First-principles data

[HSE06] Co2Pd2Fe3 (I4mm): magnetization M = 1.99 μ_B/atom
[HSE06] Mo (molybdenum) (I4/mmm, tetragonal): density of electronic states g(E) within roughly 0.4 eV on either side of the Fermi level = 0.624 states/eV per atom